crystal; space group; system; theory; result
GaN; -; Ni_i, charge +2, spin 1, about C3v symmetry, nucleus: Ga with 4 N at 1.93 to 2.01 Å, 4.07 Å from the atom with the most spin, mean of 3 alike; hybrid DFT (HSE06); "⁶⁹Ga quadrupolar coupling constant CQ 22.3 MHz; EFG asymmetry (Vxx − Vyy)/Vzz 0.10; N↑ − N↓ in the atom's Voronoi cell 0.014 electrons; PAW-sphere s spin population of the atom 0.004 electrons; site-projected net spin of p character (PAW sphere) 0.011 electrons; integrated d spin density inside the atomic PAW sphere 0.002 electrons"
β-Ga2O3; C2/m; Cr_Ga, charge +2, spin 1/2, on the Ga site with 4 O at a mean 1.84 Å, about Cs symmetry, nucleus: Ga with 6 O at 1.91 to 2.14 Å, 3.4 Å from the atom with the most spin, mean of 2 alike; hybrid DFT (HSE06); "⁶⁹Ga quadrupolar coupling constant CQ 24.2 MHz; EFG asymmetry (Vxx − Vyy)/Vzz 0.41; N↑ − N↓ in the atom's Voronoi cell 0.001 electrons"
monoclinic GaInO4Zn; P2/m; (F_O–Li_Zn) defect complex, Ga and Zn ordered in rows, charge +1, spin 1/2, on the O site with 3 In and 1 Zn at a mean 2.12 Å, about Cs symmetry, nucleus: Ga with 5 O at 1.85 to 2.09 Å, 1.97 Å from the atom with the most spin, mean of 2 alike; hybrid DFT (HSE06); "⁶⁹Ga quadrupolar coupling constant CQ 22.0 MHz; EFG asymmetry (Vxx − Vyy)/Vzz 0.74; N↑ − N↓ in the atom's Voronoi cell -0.011 electrons; PAW-sphere s spin population of the atom -0.004 electrons; site-projected net spin of p character (PAW sphere) -0.009 electrons; integrated d spin density inside the atomic PAW sphere -0.001 electrons"